| Compound | Space group | Functional | Density of states within about 0.2 eV of the Fermi energy [states/eV per atom] |
|---|---|---|---|
| Ga4N3P | P3m1 | DFT (PBEsol) | 0.057 |